First-principles data

Calculations on Ba2MgV2Si4O14 [P1] with r2SCAN+U yield an average partial charge on barium by Bader partitioning of 1.66 e, an average partial charge on magnesium by Bader partitioning of 1.76 e, an average partial charge on vanadium by Bader partitioning of 1.88 e, an average partial charge on silicon by Bader partitioning of 3.32 e and an average partial charge on oxygen by Bader partitioning of -1.58 e.

With r2SCAN meta-GGA, we obtain for CaCo4Sn6 [I-42m] a ρλ product along the least favorable axis of 41.7 ×10⁻¹⁶ Ω m².

With r2SCAN meta-GGA, we obtain for tetragonal PdF2 a density of states effective mass for electrons of 1.9 m0, a N_c at 300 K of 6.6e+19 cm⁻³, an energy separation to the next conduction band of the same spin of 0.44 eV, a valence-band hole effective mass of 2.0 m0, a m*_DOS,h of 6.1 m0 and a N_V (300 K) of 3.8e+20 cm⁻³.

With r2SCAN meta-GGA, we obtain for LiSr2InGe2 [Pnma] a V_zz(Li) of -0.01 ×10²¹ V/m², a V_zz(In) of -1.08 ×10²¹ V/m², an In-site field-gradient asymmetry parameter of 0.52, a magnitude of C_Q(In) of 20.1 MHz and a frequency of the uppermost In NQR line of 3.28 MHz.

Calculations on Hf6TiSb2 [P-62m] with r2SCAN meta-GGA yield a magnitude of C_Q(Sb) of 19.3 MHz and a frequency of the uppermost Sb NQR line of 5.78 MHz.

Calculations on LaAsTe [P4/nmm] with r2SCAN+rVV10 yield a bare intraband plasma frequency ħω_p of 4.68 eV, a minimum Drude plasma frequency over polarization directions of 2.25 eV, a lowest plasmon frequency of 2.14 eV, a width of the transparency window above the plasmon of 0.00 eV, an α_s (opaque sample) of 51 % and a visible light transmittance of a 10 nm film of 66 %.

Calculations on KNiTc2O8 [C2/m] with r2SCAN+U yield a Ni local moment of 1.61 μB and a Tc local moment of -0.18 μB.

With r2SCAN meta-GGA, we obtain for Li2TlBi3S6 [C2/m] an effective hole mass along the crystallographic c axis of 0.27 m0, a hole effective mass along b of 0.27 m0 and a hole effective mass along a* of 3.3 m0.